Q: What does r2SCAN+rVV10 give for the reaction B-C + CH3OH → B-OCH3 + H-C of one molecule with one B-C bond in H-containing amorphous SiBCN (8 at.% H, simulated as Si28B24N54C8H10) (at one 1.53 Å bond picked for a low transition state, with the attacked B bonded to 2 N and 1 C, and the leaving C to 2 B and 2 Si at angles of 86°, 113° and 129° to the bond, in the product) (remark: the glass is a bond-switching model)?
A: The distance from the attacked B to the leaving C is 2.80 Å, the distance from the attacked B to the molecule's O is 1.37 Å, the distance from the molecule's O to the transferred H is 2.91 Å and the distance from the leaving C to the transferred H is 1.09 Å.